Calculated properties

MoO2Cl2 adsorbed on a full inhibitor layer of butylphosphonic acid (bound by BuPO3H2 + OH* → PC4H10O3* + H2O; 3.4 per nm²) on OH-terminated amorphous SiO2 (4.1 OH nm⁻²) (slab cell with a surface area of 1.45 nm²) was studied in optB88-vdW//r²SCAN+rVV10 (remark: not checked against measurements; includes a rearrangement of the surface; one patch of a glass that a learned potential made; the slab has a lower form), where its energy change on adsorption of the intact molecule (negative if bound) equals -0.88 eV.